Computed values

gaseous Pb(OH)4, name: tetrahydroxolead; CCSD(T)//ωB97X-D3(BJ) (remark: not checked against measurements); vertical ionization energy 11.28 eV; adiabatic ionization energy 10.38 eV; VEA 1.34 eV; adiabatic electron affinity (EA_a) 2.14 eV; vertical detachment energy (VDE) of the anion 3.29 eV
gas-phase abstraction reaction of H atoms with TaF$_5$ to give TaF$_4$ and HF; ωB97M-V//ωB97X-D3(BJ) (remark: this method missed its lab check on activation energies; strong spin-orbit coupling is left out); ΔH‡(298 K) relative to separated reactants on the doublet surface 71.2 kJ mol⁻¹
Cu substituting for Si at the Σ19 (331)[1-10] symmetric tilt grain boundary in diamond-cubic Si, substituting for Si 3.8 Å from the boundary plane, charge 0, one solute atom per 0.97 nm²; DFT (r2SCAN) (remark: not checked against measurements); segregation energy relative to a substitutional site in bulk Si (negative = favorable segregation) -0.30 eV
CuAl2-type dichromium boride, at the r2SCAN equilibrium geometry; DFT-PBEsol (remark: the lattice has imaginary phonons at 295 K in one or more functionals); ballistic conductance per unit area across the (001) plane 1.22 ×10¹⁵ S/m²; ballistic conductance per unit area across the (100) plane 0.740 ×10¹⁵ S/m²; ballistic conductance per unit area across the (110) plane 0.775 ×10¹⁵ S/m²; ballistic conductance per unit area across the (101) plane 1.06 ×10¹⁵ S/m²; ballistic conductance per unit area across the (111) plane 0.996 ×10¹⁵ S/m²
step in which adsorbed CH2CHC(O)CHCC and adsorbed O react to give adsorbed CHCHC(O)CHCC and adsorbed OH on Rh(211); r2SCAN+rVV10//rev-vdW-DF2 (remark: the same calculation in rev-vdW-DF2 missed its lab check; the slab's lower magnetic state isn't used); activation barrier with respect to the separately adsorbed reactants 1.39 eV
titanium disilicide (#70), P$_{\mathrm{i}}$ migration, PH$_3$ and H$_2$ both at 1 bar, dilute solution assumed and compound formation excluded, fastest-direction component, along [100] with a the short axis and c the long axis, host Si pushed off its site and replaced by P in the equilibrium geometry; r2SCAN+rVV10 + harmonic transition-state theory on rescaled r2SCAN geometries and vibrations (remark: not checked against measurements; a lower, broken-up form of the interstitial isn't counted; one saddle of the network is mostly a move of host atoms, with an assumed prefactor; an unconverged hop may be higher); log₁₀ of the permeability Φ (atoms m⁻¹ s⁻¹) at 100 °C -7.4; log₁₀ of the permeability Φ (atoms m⁻¹ s⁻¹) at 400 °C 5.8; log₁₀ of the permeability Φ (atoms m⁻¹ s⁻¹) at 800 °C 12.0
amorphous In-Ga-Zn oxide (In:Ga:Zn = 1:3:6), Zn atom (neighbours O at 1.95, 1.97, 2.03 and 2.12 Å; H at 2.11 Å; nearest metal Zn at 2.91 Å; 2.11 Å from the defect) at interstitial H (charge 0; as H on metal; nearest metals Zn at 1.8 Å, Zn at 1.8 Å, Zn at 2.1 Å, Zn at 2.4 Å and Ga at 3.0 Å); LAK on r2SCAN geometries (remark: a learned potential made the glass; the structure isn't a minimum in HSE06; the isotropic part lacks core polarization; this form is never the stable one in HSE06); isotropic ⁶⁷Zn hyperfine coupling constant -8.9 MHz; ⁶⁷Zn hyperfine tensor eigenvalue closest to zero -5.9 MHz; ⁶⁷Zn hyperfine principal value (intermediate in magnitude) -9.4 MHz; largest-magnitude principal value of the ⁶⁷Zn hyperfine tensor -11.3 MHz
amorphous Ga-Zn oxide (Ga:Zn = 1:2), Ga atom (neighbours O at 1.81, 1.85, 1.86 and 1.87 Å; nearest metal Zn at 2.75 Å; 4.11 Å from the defect) at an O vacancy (charge +1; the missing O was bonded to 1 Ga and 3 Zn; nearest metals Ga at 1.6 Å, Zn at 2.0 Å, Zn at 2.2 Å, Zn at 2.3 Å and Zn at 3.2 Å); LAK on r2SCAN geometries (remark: a learned potential made the glass; this form is never the stable one in HSE06); integrated s spin density within the atom's PAW sphere 0.002 electrons; α minus β p-electron population in the atom's PAW sphere 0.003 electrons; spin-up minus spin-down d occupation in the atom's PAW sphere 0.001 electrons
bare (110) face of tungsten, reaction hexyne → C6H9* + H* (by C-H scission; hexyne = 3-hexyne), 1.13 nm² supercell; r2SCAN+rVV10 (remark: not checked against measurements); ΔE$_{rxn}$ (separated reactants → adsorbed products, surface annealed) -5.15 eV
the aqueous cleavage of the Si-O bond of SiF2-O in the ring SiF2O(SiH2O)3 (a cluster model of SiO2) by water (helped by H3PO4), 3 further explicit waters, etchant at 1 mol/L, associative path; ωB97M-V/SMD//B3LYP-D4 (remark: this method missed its lab check); Gibbs free energy of the product complex relative to the separated reactants at 25 °C 31.0 kJ mol⁻¹
amorphous phase of In-Ga-Zn-O with 2:1:1 cation stoichiometry, Ga atom (bonded to 4 O; 3.22 Å from the defect) at an O vacancy holding one H (charge -1; as H on metal; the missing O was bonded to 2 Ga and 1 Zn; nearest metals Ga at 1.7 Å, Ga at 1.9 Å, Zn at 2.4 Å, Ga at 2.6 Å and Ga at 3.7 Å); LAK on r2SCAN geometries (remark: such values missed their lab check; a learned potential made the glass; the structure isn't a minimum in HSE06; metals trap two of the electrons, and in HSE06 such forms are almost never as stable as charge +1); ⁷¹Ga QCC (C_Q) -17.6 MHz
gas-phase reaction CH3CH(CH3)OH → CH3CHCH2 + H2O; transition-state theory on r2SCAN-D4//PBE0-D3(BJ) with Lindemann falloff (remark: the same calculation in ωB97M-V missed its lab check on main-group rates); log10 of the rate coefficient in s⁻¹ at 300 °C with N$_2$ as bath gas at 100 Pa -9.2